crystal  system  method  net spin moment (charge +1) [μB]  net spin moment (charge 0) [μB]  net spin moment (charge -1) [μB]
beta-SiC  vanadium at the silicon position  HSE06 hybrid DFT  0  1  2